Computed values

r2SCAN+rVV10 with HSE06 band edges predicts that rhombohedral diyttrium carbide (0001) on top of rhombohedral gallium oxide (0001), lattice match 2 (remark: this method failed a lab check: a barrier's change between two metals on one substrate) has an electron injection barrier of -0.483 eV and a hole injection barrier of 5.12 eV.

r2SCAN+rVV10 with HSE06 band edges predicts that the titanium dioxide (112) [I4_1/amd]/cubic copper tantalum sulfide (100) heterojunction has a valence band offset ΔEv (positive if lower in Cu3TaS4) of -2.26 eV and a conduction band offset ΔEc (positive if lower in Cu3TaS4) of -1.52 eV.

r2SCAN predicts that As2Co2Th in No. 129 has a formation enthalpy of -0.8 eV per atom.

r2SCAN+rVV10 with HSE06 band edges gives the cubic gallium antimonide (110)/cubic ErNiSb(110) heterojunction (remark: 4f levels left out) a valence band offset ΔEv (positive if lower in ErNiSb) of -0.273 eV and a conduction band offset ΔEc (positive if lower in ErNiSb) of -0.0556 eV.

r2SCAN+rVV10 with HSE06 band edges predicts that Fm-3m HoTe(100) on Pm-3m Na3OCl(100) (remark: this method failed a lab check: a barrier's change between two metals on one substrate; 4f levels left out) has an electron injection barrier of -0.334 eV and a hole injection barrier of 3.99 eV.

r2SCAN gives the Hf6N8Sc (1 0 0) surface in No. 225 a surface energy γ of 1.6 J/m2.

HSE06+SOC gives the interface of InxGa1−xAs (x = 0.25) with Ge1−xSnx (x = 0.09375), (110) orientation, at the in-plane lattice constant of Ge (remark: this method failed a lab check: barrier for electrons) a conduction band offset ΔEc (positive if lower in In0.25Ga0.75As) of 0.0252 eV.

a dielectric-dependent hybrid+SOC gives the interface of strontium stannate with LaAlxSc1−xO3 (x = 0.25), (001) orientation, at the in-plane lattice constant of LaAl0.25Sc0.75O3 a valence band offset ΔEv (positive if lower in LaAl0.25Sc0.75O3) of -0.718 eV, a theoretical energy gap of SrSnO3 of 4.54 eV and a theoretical energy gap of LaAl0.25Sc0.75O3 of 6.28 eV.

r2SCAN+rVV10 gives cubic palladium diantimonide (100) grown on cubic chromium nitride (100) (remark: this method failed a lab check: work of separation) an interfacial work of separation of 0.951 J/m2.

r2SCAN+rVV10 predicts that Pm-3n Nb3Te(110) on P4/mmm TiAlN2(001) [rock salt (100)] has an interfacial work of separation of 3.44 J/m2, a shortest distance across the interface of 2.17 Å and a work function difference (Nb3Te minus TiAlN2) of 1.98 eV.

HSE06+SOC gives the interface of InxGa1−xSb (x = 0.25) with AlxGa1−xSb (x = 0.5625), (001) orientation, at the in-plane lattice constant of GaSb a conduction band offset ΔEc (positive if lower in In0.25Ga0.75Sb) of 0.507 eV, a valence band offset ΔEv (positive if lower in Al0.5625Ga0.4375Sb) of 0.326 eV, a theoretical energy gap of In0.25Ga0.75Sb of 0.400 eV and a theoretical energy gap of Al0.5625Ga0.4375Sb of 1.23 eV.

r2SCAN+rVV10 predicts that cubic lanthanum monosulfide (100) grown on cubic lead sulfide (100) (remark: this method failed a lab check: work of separation) has an interfacial work of separation of 1.12 J/m2.

r2SCAN+rVV10 gives trigonal magnesium antimonide (0001) grown on hexagonal molybdenum diselenide (0001) an interfacial work of separation of 0.482 J/m2, a shortest distance across the interface of 2.74 Å and an interfacial dipole of -1.10 eV.

dielectric-dependent PBE0 predicts that amorphous Y0.6Ti0.4O1.7 on 4H-SiC (remark: a learned potential made the glass) has a theoretical forbidden gap width of the dielectric of 5.47 eV.

r2SCAN+rVV10 with HSE06 band edges predicts that Pbcn W2C(101) on Pbam Pb3O4(110) (remark: this method failed a lab check: a barrier's change between two metals on one substrate) has an electron injection barrier of 0.299 eV and a hole injection barrier of 1.44 eV.

r2SCAN gives C4TaTi3 in No. 221 a modulus of rigidity of 217 GPa and an E of 520 GPa.